First-principles data

| Compound | System | Functional | Remark | Partial charge on hydrogen from Bader analysis [e] | est. partial vol. of H [Å3] | Displacement of the most displaced host atom (Ta) [Å] |
|---|---|---|---|---|---|---|
| additional H atom in a-Ru37Ta37N26 | in one cell, at the highest saddle of the easiest endless path, with nearby atoms Ru 1.68, Ru 1.71, Ta 1.92 Å away | r²SCAN | a learned potential made the glass | -0.33 | 3.8 | 0.15 |